| compound | symmetry | system | theory | remark | result |
|---|---|---|---|---|---|
| ordered Sr$_{0.75}$Ca$_{0.25}$Se | Cmmm, no. 65 | p-type carriers | HSE06 with spin–orbit coupling | - | S (600 K, doping 1e+18 cm⁻³) 587 μV/K; S (600 K, doping 1e+19 cm⁻³) 390 μV/K; S (600 K, doping 1e+20 cm⁻³) 202 μV/K; S (600 K, doping 1e+21 cm⁻³) 72 μV/K |
| Y2Ru3Ge5 | Ibam | electrons | HSE06 with spin–orbit coupling | - | S (600 K, doping 1e+18 cm⁻³) 8 μV/K; S (600 K, doping 1e+19 cm⁻³) 7 μV/K; S (600 K, doping 1e+20 cm⁻³) -1 μV/K; S (600 K, doping 1e+21 cm⁻³) -19 μV/K |
| BaCaZnSb2 | Cmc21 | holes | HSE06 with spin–orbit coupling | - | S (600 K, doping 1e+18 cm⁻³) 244 μV/K; S (600 K, doping 1e+19 cm⁻³) 274 μV/K; S (600 K, doping 1e+20 cm⁻³) 130 μV/K |
| CaPtTeO6 | P312 | electrons | r²SCAN with spin–orbit coupling | - | S (600 K, doping 1e+18 cm⁻³) -759 μV/K; S (600 K, doping 1e+19 cm⁻³) -561 μV/K; S (600 K, doping 1e+20 cm⁻³) -365 μV/K; S (600 K, doping 1e+21 cm⁻³) -181 μV/K |
| SnZnAg$_{2}$Te$_{4}$ | I-4, no. 82 | conduction-band electrons | r²SCAN with spin–orbit coupling | The undoped crystal's own electrons and holes change the coefficient by 10 μV/K or more up to 10¹⁸ per cm³ at 600 K and up to 10¹⁹ at 900 K, and the second set's often at heavier doping and lower temperature too. Those values hang on the gap, and on giving electrons and holes the same relaxation time. r2SCAN usually makes a gap too narrow. HSE06 gives these bands a gap of 0.69 eV | S (600 K, doping 1e+18 cm⁻³) -281 μV/K; S (600 K, doping 1e+19 cm⁻³) -231 μV/K; S (600 K, doping 1e+20 cm⁻³) -120 μV/K; S (600 K, doping 1e+21 cm⁻³) -53 μV/K |
| SnBa$_{2}$Te$_{2}$S$_{2}$ | P2$_{1}$/m, no. 11 | p-type carriers | r²SCAN with spin–orbit coupling | The undoped crystal's own electrons and holes change the coefficient by 10 μV/K or more up to 10¹⁸ per cm³ at 900 K, and the second set's often at heavier doping and lower temperature too. Those values hang on the gap, and on giving electrons and holes the same relaxation time. r2SCAN usually makes a gap too narrow. HSE06 gives these bands a gap of 1.30 eV | S (600 K, doping 1e+18 cm⁻³) 531 μV/K; S (600 K, doping 1e+19 cm⁻³) 335 μV/K; S (600 K, doping 1e+20 cm⁻³) 159 μV/K; S (600 K, doping 1e+21 cm⁻³) 42 μV/K |
| Rb2(OH)Br | P21/m | electrons | r²SCAN with spin–orbit coupling | - | S (600 K, doping 1e+18 cm⁻³) -467 μV/K; S (600 K, doping 1e+19 cm⁻³) -272 μV/K; S (600 K, doping 1e+20 cm⁻³) -106 μV/K |
| ordered Hg$_{0.5}$Cd$_{0.5}$Te$_{0.5}$Se$_{0.5}$ | R3m, no. 160 | p-type carriers | HSE06 with spin–orbit coupling | - | S (600 K, doping 1e+18 cm⁻³) 4 μV/K; S (600 K, doping 1e+19 cm⁻³) 229 μV/K; S (600 K, doping 1e+20 cm⁻³) 120 μV/K |
| TaS$_{3}$ | P2$_{1}$/m, no. 11 | p-type carriers | r²SCAN with spin–orbit coupling | The undoped crystal's own electrons and holes change the coefficient by 10 μV/K or more up to 10¹⁹ per cm³ at 300 K, up to 10²⁰ at 600 K and up to 10²⁰ at 900 K, and the second set's often at heavier doping and lower temperature too. Those values, of which some even have their sign reversed, hang on the gap, and on giving electrons and holes the same relaxation time. r2SCAN usually makes a gap too narrow. HSE06 gives these bands a gap of 0.49 eV | S (600 K, doping 1e+18 cm⁻³) -2 μV/K; S (600 K, doping 1e+19 cm⁻³) 36 μV/K; S (600 K, doping 1e+20 cm⁻³) 219 μV/K; S (600 K, doping 1e+21 cm⁻³) 105 μV/K |
| NaCuTe | P4/nmm | holes | HSE06 with spin–orbit coupling | - | S (600 K, doping 1e+18 cm⁻³) 542 μV/K; S (600 K, doping 1e+19 cm⁻³) 350 μV/K; S (600 K, doping 1e+20 cm⁻³) 190 μV/K; S (600 K, doping 1e+21 cm⁻³) 82 μV/K |
| C$_{6}$H$_{4}$BaN$_{2}$O$_{5}$ | P-1, no. 2 | p-type carriers | r²SCAN with spin–orbit coupling | - | S (600 K, doping 1e+18 cm⁻³) 768 μV/K; S (600 K, doping 1e+19 cm⁻³) 569 μV/K; S (600 K, doping 1e+20 cm⁻³) 370 μV/K; S (600 K, doping 1e+21 cm⁻³) 168 μV/K |
| RhSbSe | P2$_{1}$3, no. 198 | conduction-band electrons | HSE06 with spin–orbit coupling | - | S (600 K, doping 1e+18 cm⁻³) -738 μV/K; S (600 K, doping 1e+19 cm⁻³) -539 μV/K; S (600 K, doping 1e+20 cm⁻³) -343 μV/K; S (600 K, doping 1e+21 cm⁻³) -159 μV/K |